At the harmonic transition-state theory on optB88-vdW//rev-vdW-DF2 level, HCO* dissociation to CH* + O* at the (0001) surface of ruthenium (remark: the same calculation in rev-vdW-DF2 missed its lab check on barriers) shows a log10 of the forward rate constant in s⁻¹ at 200 °C of 4.5, a log10 of the forward rate constant in s⁻¹ at 300 °C of 6.0, a log10 of the forward rate constant in s⁻¹ at 400 °C of 7.1 and a log₁₀(k_−1/s⁻¹), reverse step, per site with θ = 1 for each reacting adsorbate, T = 300 °C of -5.5. At the harmonic transition-state theory on optB88-vdW//rev-vdW-DF2 level, the reaction Rh(cyclo[CCH2CH2CHCHCH2CH2CH])* → Rh* + cyclo[CCH2CH2CHCHCH2CH2CH]* on Rh(211) (remark: the same calculation in rev-vdW-DF2 missed its lab check on barriers; DFT didn't follow the whole path; the saddle is mainly another motion than the bond's breaking) shows a log10 of the forward rate constant in s⁻¹ at 200 °C of -2.7, a log10 of the forward rate constant in s⁻¹ at 300 °C of 0.0, a log10 of the forward rate constant in s⁻¹ at 400 °C of 1.9 and a log₁₀(k_−1/s⁻¹), reverse step, per site with θ = 1 for each reacting adsorbate, T = 300 °C of 1.9.